Simulation summary

Q: What does PET-MAD-S 1.6 (machine-learned potential) give for rhombohedral Co1 Ni3 Si8 (R-3m) (under biaxial strain of +1% in the (0001) plane)?
A: The energy relative to the unstrained cell is 2.534 meV/atom and the mean in-plane stress, positive in tension is 3.121 GPa.

Q: What does vdW-DF-cx give for orthorhombic Cd1 O4 Sn1 Zn1 (Pmma) (under biaxial strain of -0.8% in the (001) plane)?
A: The energy relative to the unstrained cell is 0.929 meV/atom and the mean in-plane stress, positive in tension is -1.443 GPa.

Q: What does DFT (PBEsol) give for a two-dimensional (2D) nanosheet of ordered GaTe₀.₅Se₀.₅ (in-plane strain: +2%, biaxial)?
A: The energy relative to the unstrained cell is 5.994 meV/atom and the mean in-plane stress, positive in tension is 1.493 N/m.

Task: estimate the MACE-MPA-0 (machine-learned potential) result for a two-dimensional (2D) nanosheet of Ga2 In4 S1 Se5 (in-plane strain: +1.5%, biaxial).
Answer: energy relative to the unstrained cell 3.644 meV/atom and mean in-plane stress, positive in tension 1.088 N/m

Q: What does DFT-LDA give for Ti2Ni2GeSi (P21/m) (+0.5% biaxial strain in the (010) plane)?
A: The energy relative to the unstrained cell is 0.610 meV/atom and the mean in-plane stress, positive in tension is 1.515 GPa.

Q: What does MACE-MPA-0 (machine-learned potential) give for orthorhombic Bi1 O7 Ti8 (Cmmm) (+2.4% (001) biaxial strain, out-of-plane dimension fixed)?
A: The energy relative to the unstrained cell is 9.507 meV/atom and the mean in-plane stress, positive in tension is 4.743 GPa.

Q: What does MACE-MPA-0 (machine-learned potential) give for trigonal B2 N1 P1 (P3m1) (-1% [1-100] uniaxial strain)?
A: The energy relative to the unstrained cell is 0.619 meV/atom and the uniaxial stress, positive in tension is -2.225 GPa.

Task: estimate the PET-OMat-S (machine-learned potential) result for trigonal ordered In₀.₅Ga₀.₅P (P3m1) (under biaxial strain of +1.6% in the (0001) plane).
Answer: energy relative to the unstrained cell 5.461 meV/atom and mean in-plane stress, positive in tension 2.228 GPa

Q: What does DFT (PBE) give for hexagonal ordered AgGa₀.₅Al₀.₅O₂ (P-6m2) (under biaxial strain of -1.6% in the (10-10) plane)?
A: The energy relative to the unstrained cell is 7.272 meV/atom and the mean in-plane stress, positive in tension is -6.094 GPa.

Q: What does DFT (PBEsol) give for monoclinic O3 Sn1 Zn1 (C2/m) (+2% uniaxial deformation along [010], cell otherwise fixed)?
A: The energy relative to the unstrained cell is 3.897 meV/atom and the uniaxial stress, positive in tension is 5.426 GPa.

Q: What does SevenNet-l3i5 (machine-learned potential) give for a two-dimensional (2D) nanosheet of Hf1 S2 Se2 Sn1 (in-plane strain: -1.6%, biaxial)?
A: The energy relative to the unstrained cell is 4.731 meV/atom and the mean in-plane stress, positive in tension is -1.212 N/m.

Task: estimate the PET-OMAD-S (machine-learned potential) result for monoclinic ordered Mg₀.₅Zn₀.₅SiO₃ (Cm) (under biaxial strain of +1.5% in the (100) plane).
Answer: energy relative to the unstrained cell 4.112 meV/atom and mean in-plane stress, positive in tension 4.337 GPa

Task: estimate the SevenNet-l3i5 (machine-learned potential) result for orthorhombic Cd1 Cu2 S2 Sn1 Te2 (Fmm2) (under biaxial strain of +2% in the (001) plane).
Answer: energy relative to the unstrained cell 2.971 meV/atom and mean in-plane stress, positive in tension 0.910 GPa

Q: What does rigid-ion Morse (force field) give for rhombohedral Al1 O4 Sc1 Zn1 (R3m) (under biaxial strain of +0.75% in the (0001) plane)?
A: The energy relative to the unstrained cell is 1.097 meV/atom and the mean in-plane stress, positive in tension is 2.172 GPa.

Task: estimate the PET-MAD-S 1.6 (machine-learned potential) result for monoclinic ordered In₀.₂₅Ga₀.₇₅Sb (Pm) (-4.5% [001] uniaxial strain).
Answer: energy relative to the unstrained cell 14.99 meV/atom and uniaxial stress, positive in tension -3.419 GPa

Q: What does SevenNet-0 (machine-learned potential) give for orthorhombic Nb1 O5 Ta1 (Pmn2₁) (+3% (001) biaxial strain, out-of-plane dimension fixed)?
A: The energy relative to the unstrained cell is 23.02 meV/atom and the mean in-plane stress, positive in tension is 7.643 GPa.

Q: What does MACE-MPA-0+D3(BJ) (machine-learned potential) give for orthorhombic ordered In₀.₅Ga₀.₅P₀.₅As₀.₅ (Pmm2) (under biaxial strain of +0.75% in the (001) plane)?
A: The energy relative to the unstrained cell is 0.658 meV/atom and the mean in-plane stress, positive in tension is 0.568 GPa.

Task: estimate the DFT (PBEsol) result for orthorhombic Au1 Pd1 Sn8 (C222) (under biaxial strain of +1% in the (001) plane) (remark: doubtful).
Answer: energy relative to the unstrained cell 1.687 meV/atom

Task: estimate the PET-OMAD-S (machine-learned potential) result for monoclinic Ag1 Al1 Se1 Te1 (Cc) (-3.6% (001) biaxial strain, out-of-plane dimension fixed).
Answer: energy relative to the unstrained cell 26.01 meV/atom and mean in-plane stress, positive in tension -4.336 GPa

Q: What does DFT (PBEsol) give for monoclinic ordered Sn₀.₁Si₀.₄Ge₀.₅ (Cm) (+0.8% [001] uniaxial strain)?
A: The energy relative to the unstrained cell is 0.630 meV/atom and the uniaxial stress, positive in tension is 1.156 GPa.

Task: estimate the r2SCAN+D3(BJ) result for rock-salt AgCl (Fm-3m) (-1% biaxial strain in the (001) plane).
Answer: energy relative to the unstrained cell 1.186 meV/atom and mean in-plane stress, positive in tension -0.847 GPa

Task: estimate the PET-OMAD-S (machine-learned potential) result for M'-YTaO₄ (under biaxial strain of +1.2% in the (010) plane).
Answer: energy relative to the unstrained cell 3.642 meV/atom and mean in-plane stress, positive in tension 3.933 GPa

Q: What does Tersoff (force field) give for GeSi9 (Cm) (+2% uniaxial strain along [010])?
A: The energy relative to the unstrained cell is 3.577 meV/atom and the uniaxial stress, positive in tension is 2.825 GPa.

Q: What does GFN1-xTB (tight binding) give for hexagonal Ga3 N1 O3 (P6₃/m) (under biaxial strain of +0.5% in the (0001) plane)?
A: The energy relative to the unstrained cell is 0.421 meV/atom and the mean in-plane stress, positive in tension is 0.939 GPa.